MeSH adsorbed on bare Si(100), with buckled dimers (p(2×2)), coverage 0.85 per nm², intact; HSE06-D3//r²SCAN+rVV10 (remark: the same calculation in r2SCAN+rVV10 missed its lab check; at best metastable, as a reacted form is lower in r2SCAN+rVV10); binding energy to the surface (negative if bound) -1.43 eV
CH3CH(CH3)CH(CH3)CH3 on the (10-11) surface of ruthenium; optB88-vdW//rev-vdW-DF2 (remark: the same calculation in rev-vdW-DF2 missed its lab check); ΔE_ads (negative for stable adsorption) -0.89 eV; formation energy relative to CH4(g) and H2(g) 2.28 eV
O3 adsorbed on bare MgO(100), coverage 0.71 per nm², intact; rev-vdW-DF2//r²SCAN+rVV10 (remark: the gap nearly closes, so it's sensitive to the cell and method); binding energy to the surface (negative if bound) -0.84 eV
MeSH adsorbed on bare monoclinic WO3(001), coverage 0.92 per nm², intact; ωB97M-V//r²SCAN+rVV10 (remark: not checked against measurements); binding energy to the surface (negative if bound) -1.02 eV
NH2 on clean amorphous InGaZnO4, coverage 0.86 per nm², intact; r²SCAN+rVV10 (remark: not checked against measurements; the gap nearly closes, so it's sensitive to the cell and method; one small patch, and a learned potential made the glass); binding energy to the surface (negative if bound) -1.47 eV
AlMe2Cl adsorbed on bare TiN(100), coverage 0.86 per nm², intact; rev-vdW-DF2 (remark: the same calculation in r2SCAN+rVV10 missed its lab check; counts from the monomer, though the vapour can be largely dimers); binding energy to the surface (negative if bound) -2.05 eV
SiPh(OMe)3 adsorbed on hydroxylated anatase TiO2(001), with 4.7 terminal OH per nm², coverage 0.39 per nm², intact; rev-vdW-DF2//r²SCAN+rVV10 (remark: not checked against measurements; the real surface's reconstruction is left out); binding energy to the surface (negative if bound) -1.13 eV
pyridine adsorbed on fluorinated wurtzite ZnO(10-10), with 11.9 F per nm², coverage 0.75 per nm², intact; RPBE-D3//r²SCAN+rVV10 (remark: not checked against measurements; the surface is metastable, as it has a lower form; a bond of the surface opens); binding energy to the surface (negative if bound) -1.39 eV
NEt3 adsorbed on α-cristobalite SiO2(101) with 2.4 OSiMe3 and 2.4 OH per nm², coverage 0.61 per nm², intact; RPBE-D3//r²SCAN+rVV10 (remark: not checked against measurements; distant slab atoms move, so it may depend on the cell's size; one of several forms of this termination); binding energy to the surface (negative if bound) -0.49 eV
CoCp(CO)2 adsorbed on amorphous Si3N4 with 4.3 NH2 and 4.3 NH per nm², coverage 0.86 per nm², intact; RPBE-D3//r²SCAN+rVV10 (remark: not checked against measurements; one small patch, and a learned potential made the glass; the surface is metastable, as it has a lower form); binding energy to the surface (negative if bound) -0.76 eV
CF2 adsorbate on 4H-SiC(0001) with a complete Si–H termination layer, coverage 1.02 per nm², intact; r²SCAN+rVV10 (remark: not checked against measurements; at best metastable, as a reacted form is lower in r2SCAN+rVV10); binding energy to the surface (negative if bound) -0.12 eV
SiH3Cl/C54-TiSi2(111) (Si-terminated, Si precoverage 8.8 nm⁻²), 1.36 nm² cell; r²SCAN+rVV10//rev-vdW-DF2 (remark: the same calculation in rev-vdW-DF2 missed its lab check on clean surfaces); ΔE_ads (negative for stable adsorption) -0.31 eV
BMe3 adsorbed on Si0.5Ge0.5(100)-(2×1), with one H on each dimer atom, coverage 0.82 per nm², intact; ωB97M-V//r²SCAN+rVV10 (remark: not checked against measurements; one random arrangement of the alloy); binding energy to the surface (negative if bound) -0.38 eV
Al(CH3)2Cl adsorbed on an aluminum-terminated γ-TiAl(110) slab; r²SCAN+rVV10//rev-vdW-DF2 (remark: the same calculation in rev-vdW-DF2 missed its lab check; the slab's lower magnetic state isn't used); ΔE_ads (negative for stable adsorption) -1.48 eV; formation energy w.r.t. Al(s) + CH4(g) + HCl(g) + H2(g) -1.26 eV
SiH2I2 adsorbed on Si-terminated PtSi(011) (axes b < a < c) precovered with 6.3 Cl per nm², 1.58 nm² cell; r²SCAN+rVV10//rev-vdW-DF2 (remark: the same calculation in rev-vdW-DF2 missed its lab check on clean surfaces; the surface itself rearranges); ΔE_ads (negative for stable adsorption) -0.34 eV
imidazole adsorbed on bare Cu2O(111), coverage 0.81 per nm², intact; r²SCAN+rVV10; binding energy to the surface (negative if bound) -1.93 eV
Al(NMe2)3 adsorbed on bare cubic TaN(100), distorted, coverage 0.65 per nm², intact; r²SCAN+rVV10 (remark: this method missed its lab check; the thin slab distorts; counts from the monomer, though the vapour can be largely dimers; the surface is metastable, as it has a lower form); binding energy to the surface (negative if bound) -4.11 eV
C2H6 adsorbed on Rh(111); r²SCAN+rVV10//rev-vdW-DF2 (remark: the same calculation in rev-vdW-DF2 missed its lab check; the slab's lower magnetic state isn't used); ΔE_ads (negative for stable adsorption) -0.40 eV; formation energy relative to CH4(g) and H2(g) 0.40 eV
Ta(NMe2)5 adsorbed on bare CoSi2(111), ending in a Si-Co-Si trilayer, coverage 0.91 per nm², intact; vdW-DF2 (remark: not checked against measurements; at best metastable, as a reacted form is lower in r2SCAN+rVV10); binding energy to the surface (negative if bound) -0.38 eV
thiophene adsorbed on bare Co(0001), coverage 1.19 per nm², intact; r²SCAN+rVV10 (remark: this method missed its lab check; at best metastable, as a reacted form is lower in r2SCAN+rVV10); binding energy to the surface (negative if bound) -1.76 eV
GaEt3 adsorbed on hydroxylated rutile SnO2(110), with 4.7 terminal OH and 4.7 bridging OH per nm², coverage 0.78 per nm², intact; r²SCAN+rVV10 (remark: not checked against measurements; the gap nearly closes, so it's sensitive to the cell and method; depends on the slab's thickness; at best metastable, as a reacted form is lower in r2SCAN+rVV10); binding energy to the surface (negative if bound) -1.04 eV
H adatom on clean GaN(10-10), coverage 1.01 per nm²; RPBE-D3//r²SCAN+rVV10 (remark: not checked against measurements); binding energy to the surface (negative if bound) -2.98 eV; E_ads (vs. ½ H2) -0.69 eV
aniline adsorbed on bare RuO2(110), coverage 0.85 per nm², intact; r²SCAN+rVV10 (remark: this method missed its lab check; the slab's magnetism is unchecked; the slab's magnetism is probably much exaggerated); binding energy to the surface (negative if bound) -2.50 eV
ScCl3 adsorbed on the Al/Sc-terminated Al3Sc(111) surface; rev-vdW-DF2 (remark: this method missed its lab check); ΔE_ads (negative for stable adsorption) -2.97 eV; formation energy (reference species: Sc(s), HCl(g), H2(g)) -7.29 eV